Simulation summary

Compound  Symmetry  Case  Functional  Remark  Cell volume per atom [Å³/atom]
cubic lead iron niobium oxide Pb2FeNbO6  Fm-3m  under uniaxial strain of +2.4% in the [110] direction  r2SCAN  not the ground state  12.9